CsNaTiTe3 [C2/c]
functional: r2SCAN+rVV10
E above hull: 20 meV/atom
E_coh per atom: 3.43 eV/atom
calculated density: 4.43 g/cc
formation energy with SOC: -1.035 eV/atom